First-principles data

At the HSE level, a pair made of substitutional N on the O site and substitutional Sc on the Mg site in MgO in Fm-3m (in its lowest form at each charge) (remark: not checked against measurements) shows a lowest eigenvalue of the elastic dipole tensor in charge state 0 (positive for lattice expansion) of 6.9 eV, an intermediate eigenvalue of the elastic dipole tensor in charge state 0 (positive for lattice expansion) of 6.9 eV and a largest eigenvalue of the defect force-dipole tensor at charge 0 (positive when the defect expands the lattice) of 7.4 eV.
At the GGA-PBEsol level, Mn in an interstitial position in ZrSiO4 in I41/amd (in the lowest form on its migration path) (remark: the supercell may bias an open shell's anisotropy; not checked against measurements) shows a lowest principal value of the elastic dipole tensor for q = +3, E_F = E_VBM (positive = expansive) of 10.8 eV, a middle principal elastic dipole moment at charge +3, Fermi level at VBM (sign convention: positive expands the crystal) of 13.6 eV and a highest principal component of the elastic dipole tensor, P_max (charge state +3, Fermi level at the valence band maximum, positive for expansion of the host) of 19.0 eV.